Simulation summary

Task: estimate the DFT-r2SCAN result for La2ScPt4Zn3 [P-4m2].
Answer: η_Q(La) 0.08

Task: estimate the r2SCAN+SOC result for β-technetium trichloride.
Answer: magnetic anisotropy constant K 0.21 MJ/m³ and E_MAE 0.11 meV per magnetic atom

Task: estimate the DFT-r2SCAN result for the 197Au Mössbauer spectrum of Pd2AuGe4 [R-3m].
Answer: nuclear quadrupole splitting of Au -1.78 mm/s, electric field gradient V_zz at Au -16.7 ×10²¹ V/m² and η_Q(Au) 0.00

Q: What does DFT-r2SCAN give for the 189Os Mössbauer effect in tetragonal CsOsO4 [#88]?
A: The eQV_zz(Os) is -9.11 mm/s, the electric field gradient V_zz at Os is -12.8 ×10²¹ V/m² and the η_Q(Os) is 0.00.

Task: estimate the r2SCAN+SOC result for FeRh4Zn3 [Pmmm].
Answer: magnetic anisotropy constant K 0.064 MJ/m³ and E_MAE 0.043 meV per magnetic atom

Task: estimate the DFT-r2SCAN result for the 197Au Mössbauer effect in monoclinic Ba3Au2Zn4 [#12].
Answer: nuclear quadrupole splitting of Au 3.14 mm/s, electric field gradient V_zz at Au 29.6 ×10²¹ V/m² and η_Q(Au) 0.01

Q: What does DFT-r2SCAN give for rhombohedral Y2SnN [#166]?
A: The daylight transmittance of a 10 nm film is 31 %.

Q: What does DFT-r2SCAN give for orthorhombic Ti3Sn7O20 [#65]?
A: The electron-polaron mass m_pol is 4.2 m_0, the hole polaron coupling constant (Froehlich alpha) is 2.85, the hole-polaron binding energy E_b is 237 meV and the hole polaron effective mass is 3.7 m_0.